Calculated properties

Compound & Symmetry & System & Functional & Strain enthalpy (at 1% tensile strain) [meV/atom] & Strain enthalpy (at 2.5% tensile strain) [meV/atom] & Strain enthalpy (at 5% tensile strain) [meV/atom] & Strain enthalpy (at 7.5% tensile strain) [meV/atom] & Strain enthalpy (at 10% tensile strain) [meV/atom] & Strain enthalpy (at 12.5% tensile strain) [meV/atom] \\
\hline
cubic BAs & F4̄3m, cubic & under a constant hydrostatic pressure of 8 GPa, in tension along [100], other stresses relaxed, stress and strain counted from the hydrostatic state & DFT (r2SCAN) & 1.2 & 7.2 & 28.8 & 64.4 & 113.6 & 175.7 \\